DFT results

Within PBE, a two-dimensional crystal of ZrSSe (remark: without LO-TO splitting) is found to have a highest Γ-point phonon frequency of 311 cm^-1.
Sc5YN6 (C2/m) was studied in PET-MAD-S 1.6+D3(BJ) (machine-learned potential) (remark: without LO-TO splitting), where its highest Γ-point phonon frequency equals 672 cm^-1.